## ZrTi2NiSi4 [Pm, monoclinic]
r2SCAN meta-GGA results
density of states within about 0.2 eV of the Fermi level: 0.514 states/eV per atom

## TiHfCN [P4/mmm]
DFT (PBEsol) results
density of states within about 0.2 eV of the Fermi level: 0.299 states/eV per atom
mean Fermi velocity: 6.612 10⁵ m/s
shear modulus (Hill average): 203.0 GPa
Young's modulus (Hill average): 487.0 GPa
elastic constant C11: 506.8 GPa
elastic constant C12: 162.0 GPa

## TiTaNbN3 [P3m1, trigonal]
SCAN results
density of states within about 0.2 eV of the Fermi level: 0.416 states/eV per atom

## EuGaAl3 [I-4m2, tetragonal], +2% biaxial strain in the (001) plane
DFT (PBEsol) results
remark: doubtful
density of states within about 0.2 eV of the Fermi level: 0.391 states/eV per atom
spin polarisation near the Fermi level: 37.44 %

## TiVRe [Imma, orthorhombic]
DFT (PBE) results
density of states within about 0.2 eV of the Fermi level: 0.497 states/eV per atom

## V2O5 [I4/mmm, tetragonal], at 2.5 GPa
r2SCAN meta-GGA results
density of states within about 0.2 eV of the Fermi level: 0.240 states/eV per atom

## GeSc2Se2Te2 [R3m, rhombohedral]
rev-vdW-DF2 results
remark: doubtful
density of states within about 0.2 eV of the Fermi level: 0.137 states/eV per atom

## Sc2InP3 [P-6m2, hexagonal]
r2SCAN meta-GGA results
density of states within about 0.2 eV of the Fermi level: 0.172 states/eV per atom

## IrRhAl2 [P4/mmm, tetragonal], +2% biaxial strain in the (001) plane
r2SCAN meta-GGA results
density of states within about 0.2 eV of the Fermi level: 0.292 states/eV per atom
mean Fermi velocity: 4.288 10⁵ m/s
energy relative to the unstrained cell: 13.31 meV/atom
mean in-plane stress, positive in tension: 7.862 GPa

## CoCdSb2S2 [Pm, monoclinic]
DFT-LDA results
density of states within about 0.2 eV of the Fermi level: 0.257 states/eV per atom

## CuGaO2 [R3m], +2.4% biaxial strain in the (10-10) plane, other dimensions held
DFT-LDA results
density of states within about 0.2 eV of the Fermi level: 0.347 states/eV per atom
mean Fermi velocity: 1.813 10⁵ m/s
energy relative to the unstrained cell: 9.854 meV/atom
mean in-plane stress, positive in tension: 5.707 GPa

## MgZn5P [P4/mmm, tetragonal]
DFT (PBEsol) results
density of states within about 0.2 eV of the Fermi level: 0.268 states/eV per atom

## ordered Sn0.125Si0.875 [P3m1, trigonal], on the lattice of GeSi7
DFT (PBEsol) results
density of states within about 0.2 eV of the Fermi level: 0.110 states/eV per atom

## ordered Hf0.5Ti0.5C [R-3m, rhombohedral]
SCAN results
density of states within about 0.2 eV of the Fermi level: 0.129 states/eV per atom

## HfSi [Cmmm, orthorhombic]
WC results
density of states within about 0.2 eV of the Fermi level: 0.461 states/eV per atom

## SrZn2N2 [P2/m], +1.6% uniaxial strain along [100], other dimensions held
optB88-vdW results
density of states within about 0.2 eV of the Fermi level: 0.215 states/eV per atom
energy relative to the unstrained cell: 1.428 meV/atom
uniaxial stress, positive in tension: 1.965 GPa